First-principles data

compound, symmetry, case, method, theoretical Eg [eV]
H2SO3, P1, on the lattice of H2SeO3, HSE06@PBE, 6.9
SnGe3SSe3, Pm, pressurized to 4 GPa, rev-vdW-DF2, 0.2